Computed values

We ran HSE06 on r2SCAN geometries on heavily doped Si (Fd-3m) with Ti substituting for 1.56% of the host atoms (7.7×10²⁰ cm⁻³) (periodic neutral impurities, r2SCAN lattice of the undoped host, spin-orbit coupling neglected) (remark: not checked against measurements) and found that its mean energy of the Ti d level in the valence band (above the valence band edge) is -0.79 eV, its bottom of the Ti d level in the valence band (above the valence band edge) is -0.79 eV, its top of the Ti d level in the valence band (above the valence band edge) is -0.79 eV, its filling of the Ti d level in the valence band is 100 % and its share on Ti of the Ti d level in the valence band is 26 %.